Ru (P63/mmc, No. 194), decohesion at a (0001) layer of osmium atoms substituting for ruthenium, 3.95 Os atoms/nm² (1 per 4 primitive in-plane cells), charge-neutral supercell, cleavage plane between atomic layers 2.13 Å apart, Os in the crystal prior to cleavage by r2SCAN (remark: estimated from the stress that remains) → out-of-plane expansion at the sheet 0.02 Å